DFT results

According to transition-state theory on r2SCAN+rVV10, the reaction O-H* + HfCp(NMe2)3 → O-Hf(C5H5)(NMe2)2* + HNMe2 (HfCp(NMe2)3 = (cyclopentadienyl)tris(dimethylamido)hafnium) at a full inhibitor layer of trimethoxy(propyl)silane (bound by Si(nPr)(OMe)3 + H* → SiC5H13O2* + CH4O; 2.8 per nm²) on amorphous SiO2 with 4.1 OH per nm² (1.45 nm² cell, gas at 10 Pa) (remark: not checked against measurements; a higher saddle may lie on the way; a spectator ligand has slipped on or left its metal; no saddle was found; one patch of a glass that a learned potential made; the products lie above the transition state; the slab has a lower form; with estimated vibrations) has a log10(net TOF / s⁻¹) at 150 °C, without competing reactions of -33.0, a log10(net TOF / s⁻¹) at 250 °C, without competing reactions of -27.5 and a log10(net TOF / s⁻¹) at 350 °C, without competing reactions of -23.7.